Computed values

At the optB88-vdW//rev-vdW-DF2 level, Si<sub>2</sub>H<sub>6</sub> adsorbed on the Mo (111) facet (remark: the same calculation in rev-vdW-DF2 missed its lab check on binding energies; some starts fell apart, so it may be short-lived) shows a free energy of adsorption with harmonic vibrational contributions at 200 °C and 10 Pa of -0.68 eV, a free energy of adsorption with harmonic vibrational contributions at 300 °C and 10 Pa of -0.42 eV and a free energy of adsorption with harmonic vibrational contributions at 400 °C and 10 Pa of -0.16 eV.